Simulation summary

According to r²SCAN + SOC, InPa(BO3)2 [No. 15] has a spin splitting ΔE_VB of 0.00 meV, a k-linear spin-splitting coefficient of the valence band of 0.00 eV Å, a conduction-band spin splitting Δ_c of 0.00 meV and a conduction band spin splitting parameter α_c of 0.00 eV Å.
At the r2SCAN meta-GGA level, YAlGe [No. 139] shows a reflectance dip wavelength of 510 nm and a minimum reflectance of the dip of 47 %.
According to r2SCAN meta-GGA, PuOsB4 [No. 65] has a DOS at the Fermi level (SOC included) of 0.33 per eV per atom.
According to r2SCAN meta-GGA, V3C2 [No. 11] has a number of 3d electrons per vanadium atom in filled states of 3.9, a barycentre of the filled part of the V 3d band referenced to the Fermi energy of -2.83 eV, a number of 2p electrons per carbon atom in filled states of 3.3 and a barycentre of the filled part of the C 2p band referenced to the Fermi energy of -4.67 eV.
At the r2SCAN meta-GGA level, BeCdSn2P4 [No. 82] shows a conduction-band effective mass of 0.27 m₀.
According to r2SCAN meta-GGA, La3AuGe2 [Pnma] has a partial DOS of La 5d states at E_F per eV and La atom of 0.66, a partial DOS of La 4f states at E_F per eV and La atom of 0.068, a partial DOS of Au 5d states at E_F per eV and Au atom of 0.064, a partial DOS of Ge 4s states at E_F per eV and Ge atom of 0.009 and a partial DOS of Ge 4p states at E_F per eV and Ge atom of 0.16.
At the r2SCAN meta-GGA level, Sr2PdPtGa4 [Amm2] shows a principal component of the electric field gradient at the palladium site of 6.68 ×10²¹ V/m², a η_Q(Pd) of 0.14, an absolute value of the nuclear quadrupole coupling constant of palladium of 107 MHz and a highest NQR transition frequency for Pd of 31.9 MHz.
According to r2SCAN meta-GGA, VNi9Al2 [No. 123] has a vanadium site moment of -0.14 μB.
According to r2SCAN meta-GGA, TaFe5 [No. 216] has a magnetization M of 1.94 μB per atom.
According to r²SCAN+U, Y2V2O7 [No. 2] has a volume per atom of 14.5 Å³ per atom.
According to r²SCAN+rVV10, Rb2NdTbS4 [No. 10] has a volume per atom of 28.1 Å³ per atom.
At the r2SCAN meta-GGA level, Mg2V2O7 [No. 12] shows an energy separation ΔE to the next valence band of 0.11 eV.
According to r²SCAN+rVV10, NH4VO2(HPO4) [No. 29] has an energy above hull (E_hull) of 6 meV/atom, a cohesive energy E_c of 4.64 eV per atom and a D_calc of 2.47 g/cc.
At the r2SCAN meta-GGA level, BaRhIrCu [No. 160] shows an average Bader volume of Ba of 28.2 Å³, an average Bader volume of Rh of 20.6 Å³, an average Bader volume of Ir of 26.2 Å³ and an average Bader volume of Cu of 15.7 Å³.
At the r2SCAN meta-GGA level, NbCu2Zn3 [No. 123] shows a stiffness coefficient c11 of 201 GPa, a stiffness coefficient c12 of 113 GPa, a stiffness coefficient c13 of 125 GPa, a stiffness coefficient c33 of 168 GPa, a stiffness coefficient c44 of 110 GPa and a stiffness coefficient c66 of 68.8 GPa.
At the r2SCAN meta-GGA level, K2AuPO4 [No. 11] shows a number of 3p electrons per potassium atom in filled states of 6.0, a centroid of the occupied K 3p PDOS (E_VBM = 0) of -13.27 eV, a number of 5d electrons per gold atom in filled states of 9.5, a centroid of the occupied Au 5d PDOS (E_VBM = 0) of -3.46 eV, a number of 3p electrons per phosphorus atom in filled states of 1.1 and a centroid of the occupied P 3p PDOS (E_VBM = 0) of -6.40 eV.